Calculated properties

## ordered In0.5GaAl0.5O3 (Cm), -0.8% biaxial strain in the (001) plane
GGA-PBEsol results
lattice parameter a: 12.43 Å
lattice constant b: 3.085 Å
cell parameter along the c axis: 5.934 Å
crystallographic density Dx: 5.648 g/cm³
mean NN distance: 1.854 Å
d_min(Al–first shell): 1.764 Å

## barium aluminum germanide BaAlGe (P-6m2), +2.25% biaxial strain in the (0001) plane, other dimensions held
PET-OMAD-S (machine-learned potential) results
remark: without LO-TO splitting
ω_max(Γ): 304 cm⁻¹